Q: What does HSE06 give for Mg2Se2TeZn in Cmc2_1, orthorhombic?
A: The conduction-band effective mass is 0.17 mₑ.

Task: estimate the GFN1-xTB (tight binding) result for CSi in P3m1, trigonal (+0.75% shear strain between [11-20] and [0001]) (remark: doubtful).
Answer: conduction-band effective mass 0.60 mₑ
Experiment gives unstrained CSi (α, wurtzite, P63mc) an electron mass of 0.6 m_e.